{"compound": "chromium niobium oxide (CrNb15O13)", "space_group": "#123", "method": "r2SCAN", "remark": "the magnetic order is undecided", "maximum magnetic moment on an individual atom [μ_B]": 1.24, "magnetization [T]": 0.03, "absolute DOS spin polarization at EF [%]": 15, "E(lowest non-FM order) − E(FM) [meV per magnetic atom]": 2}
{"compound": "MgInSiN3", "space_group": "#20", "method": "r2SCAN", "formation energy [eV atom⁻¹]": -0.9}